Calculations on aqueous [Fe(C6H5O7)(H2O)3] (octahedral, sextet, ligand bound by 1 alcohol O and 2 carboxyl O, protonated at carboxyl O; ligand, in any protonation state: citrate) with ωB97M-V/SMD//B3LYP-D4 with no outer waters yield a Wiberg bond order from Fe to the ligand's alcohol O of 0.48, a Wiberg bond order, Fe–carboxyl O (minimum) of 0.32, a largest Wiberg index of the Fe–O bonds to carboxyl donor atoms of 0.34, a Fe–O$_w$ Wiberg bond index (min) of 0.18 and a maximum Fe–OH₂ Wiberg bond index of 0.19.
With DFT-r2SCAN, we obtain for interstitial C in monoclinic HfO2 (P21/c) (net spin 1 μB at charge -3 and 0 μB at charge -4, in a metastable form at charge -3) (remark: one charge is never the lowest (negative U); the same atoms are lower as another defect; the host also self-traps holes; such energies were too low in their lab check) an E$_{em}$ for hole capture at q = -4 (vertical, if radiative) of 2.01 eV and a vertical optical ionization energy, hole to the valence band, initial charge state -3 of 4.42 eV.
Calculations on an O vacancy in amorphous In-Ga-Zn oxide (In:Ga:Zn = 3:2:1) (174-atom sample no. 8, Fermi level at the conduction band minimum, against ½O2) with HSE06 (relaxed in HSE06) (remark: a learned potential made the glass; not checked against measurements) yield an E$_{form}$,min + E$_{mig}$ (long-range), charge +2 of 3.52 eV.
Calculations on the reaction CH3CH2C* → CH3CHC* + H* on Ru(10-11) with optB88-vdW//rev-vdW-DF2 (remark: not checked against measurements) yield a Δ$_r$E for separately adsorbed species of 0.06 eV.